r²SCAN run on SrHg₂Ge₂ in No. 139 finished: total magnetic moment per atom = 0.0 μB per atom